r2SCAN gives substitutional Ga on the Ge site (GaGe) in zinc germanium arsenide (P4̄m2) (1 in 8) (remark: doubtful) a DOS near EF (about ±0.4 eV) of 0.206 states/eV per atom.

PBEsol predicts that the (001) surface of Ni5GeAs2 (Immm) (11.2 Å film) has a γ_surf of 1.25 J/m2.

r2SCAN predicts that beta-Mn-type Mo₃Al₂C has a length of lattice vector a of 6.853 Å. In experiments on it, a = 6.862 Å (β-Mn type, polycrystal, synthesized at 4 GPa, measured at ambient pressure, powder XRD).

SG4 gives substitutional Hf on the Ta site (Hf_Ta) (14-fold site) in Ta₈V (I4/mmm) (1 in 24) a DOS near EF (about ±0.4 eV) of 1.411 states/eV per atom.

MS-B86bl predicts that CsRb₃C₄O₄ (Amm2) has a volume per atom of 21.2 Å³/atom.

WC predicts that neutral interstitial Ca (Caᵢ) in Ca₂Ag₅Zn₂ (P4/mmm) (36-atom cell, from the pure elements) (remark: doubtful: it includes the strain energy of another functional's geometry) has a defect formation energy of 1.18 eV.

PBEsol predicts that a neutral vacancy on the Al sublattice (VAl) (next to 4 Pt) in Pt₂CuAl₃ (P4̄m2) (24-atom cell, from the pure elements) has a defect formation energy of 2.48 eV.

r2SCAN gives Li substituting for Au in Nb3Au2 (I4/mmm) (1 in 10) a DOS near EF (about ±0.4 eV) of 0.615 states/eV per atom.

HSE06 predicts that a (110)-oriented film of PdAu₈ (about 12 Å thick ({100} on the underlying cubic axes)) has a work function of 5.05 eV.

r2SCAN predicts that ZnWN₂ (P6₃mc) has a formation enthalpy of -0.45 eV per atom.

HISS+SOC gives PdAu₄Al (Amm2) a theoretical Eg of 0.00 eV.

PBEsol+SOC predicts that CrTaC2 (R-3m) has a DOS near EF (about ±0.4 eV) of 0.575 states/eV per atom, a highest spin magnetic moment among all atomic sites of 1.704 Bohr magnetons and a largest magnitude of the atomic orbital moment μL of 0.021 Bohr magnetons.

HSE06 gives neutral interstitial Ge (Geᵢ) in Ca₂Pt₃AlGe₄ (P4̄m2) (30-atom cell) a DOS near EF (about ±0.4 eV) of 0.299 states/eV per atom.

PBEsol gives an Ag₂Al(010) slab (P2₁/m) (7.5 Å film) a work function of 4.29 eV.

HISS predicts that a two-dimensional (2D) nanosheet of BiInTe₃ (P2₁/m) (2 layers) has a VBM depth below vacuum of 5.62 eV.

MACE-MPA-0 (machine-learned potential) gives a neutral Sr-on-Pt antisite defect (SrPt) (site 1 of 3) in Sr₂Pt₄Zn₃In (P4̄m2) (30-atom cell, from the pure elements) a defect formation energy of 1.77 eV.

PBEsol gives substitutional Co on the Ru site (CoRu) in RuPdGa₂ (Fm3̄m) (1 in 8) (remark: doubtful) a total spin magnetic moment of the cell of 0.409 Bohr magnetons.

PBEsol predicts that a neutral vacancy on the Na sublattice (VNa) (site 2 of 3) in Na₃HgF₆ (R3) (30-atom cell, from the pure elements) has a defect formation energy of 5.71 eV.

BEEF-vdW predicts that a PbCuF₄(010) slab (C2/m) (11.5 Å film) has a net magnetic moment μ of 0.17 μB per atom.

LDA (VWN) predicts that substitutional Pt on the Rh site (PtRh) in L12 NbRh₃ (3.7% Pt) has a DOS near EF (about ±0.4 eV) of 0.614 states/eV per atom.

HISS gives a neutral vacancy on the Si sublattice (VSi) (site 3 of 8) in Sn₃Si₈C₃ (Cm) (42-atom cell) a DOS near EF (about ±0.4 eV) of 0.172 states/eV per atom.

vdW-DF-cx gives substitutional Si on the Ga site (SiGa) in LaAuGa₂ (R3̄m) (1 in 16) a DOS near EF (about ±0.4 eV) of 0.465 states/eV per atom.

SOGGA gives the (0001) surface of Co3Ga2Al2 (R-3m) (12.8 Å film) a work function of 4.78 eV.

r2SCAN gives Rb3KC4O4 (Amm2) an effective mass of electrons of 0.63 m_0.